r²SCAN gives monoclinic Ti6SiC2N2 (space group C2/m, no. 12) (remark: doubtful: the cell and its end members may not have kept one structure) an alloy formation enthalpy from the C2/m parent compounds Ti6C3N2 and Ti6Si3N2 of 168.5 meV/atom.